Computed values

At the r2SCAN+rVV10 level, a freestanding sheet of BiGeTe$_3$ in P2$_1$/m, monoclinic (1 layer) (remark: doubtful) shows a density of states within about 0.2 eV of the Fermi level of 0.421 states/eV per atom.

According to HSE, ytterbium nickel silicide (YbNi$_2$Si$_2$) in I4/mmm, tetragonal has a density of states within about 0.2 eV of the Fermi level of 0.497 states/eV per atom.

According to r²SCAN, the (11-20) surface of Ti2Cr2C3N in R-3m (4.4 Å film) has a density of states within about 0.2 eV of the Fermi level of 0.637 states/eV per atom.

According to HSE, a (100) film of YPd2Si2 (about 8 Å thick, with Au for the outermost Pd) (remark: doubtful) has a density of states within about 0.2 eV of the Fermi level of 0.374 states/eV per atom.

According to HSE, a thin film exposing the (110) face of intermetallic SrSc$_4$Zn$_5$ (about 7 Å thick (on the ordered crystal's own axes), with Na for the outermost Sr) has a density of states within about 0.2 eV of the Fermi level of 0.670 states/eV per atom.

According to r2SCAN+SOC, intermetallic LaPdAuAg in R3m, rhombohedral has a density of states within about 0.2 eV of the Fermi level of 0.385 states/eV per atom and a mean Fermi velocity of 5.602 10⁵ m/s.

According to TM, a (010) slab of intermetallic RhZn$_2$Ga in P2$_1$/m, monoclinic (6.2 Å film) has a density of states within about 0.2 eV of the Fermi level of 0.528 states/eV per atom.

At the EV93 level, the (001) surface of Ti2TaW2Mo4 in C2/m (13.4 Å film) shows a density of states within about 0.2 eV of the Fermi level of 0.904 states/eV per atom.

According to OFR2, intermetallic V$_8$Al in I4/mmm, tetragonal has a density of states within about 0.2 eV of the Fermi level of 1.348 states/eV per atom.

At the GGA-PBEsol level, a (100) slab of intermetallic U$_2$Pt$_2$In in P4$_2$/mnm, tetragonal (7.4 Å film) (remark: doubtful) shows a density of states within about 0.2 eV of the Fermi level of 2.227 states/eV per atom, a spin polarisation near the Fermi level of 36.48 % and a largest spin moment on one atom of 1.945 μB.

At the LDA level, the (100) surface of MgY2Cu2 in P4/mbm (3.8 Å film) (remark: doubtful) shows a density of states within about 0.2 eV of the Fermi level of 0.937 states/eV per atom.

According to GGA-PBEsol, a (010) slab of intermetallic AgCu$_3$Au$_4$Sn$_4$ in C2/m, monoclinic (19.6 Å film) (remark: doubtful: the k-mesh, or the interpolation on it, may be too coarse) has a density of states within about 0.2 eV of the Fermi level of 0.414 states/eV per atom.

According to GGA-PBEsol, CaMg5Cu2 in Immm has a density of states within about 0.2 eV of the Fermi level of 0.476 states/eV per atom.

According to HSE, a (10$\bar{1}$0) slab of CN$_2$Nb$_2$Zr in P$\bar{3}$m1, trigonal (8.2 Å film) has a density of states within about 0.2 eV of the Fermi level of 0.246 states/eV per atom.

At the r²SCAN level, Cu$_2$Se$_4$Si in I$\bar{4}$2m, tetragonal shows a density of states within about 0.2 eV of the Fermi level of 0.802 states/eV per atom.

At the r²SCAN level, a (11$\bar{2}$0) slab of lutetium gold silicide (LuAuSi) in P$\bar{6}$m2, hexagonal (8.5 Å film) shows a density of states within about 0.2 eV of the Fermi level of 0.490 states/eV per atom.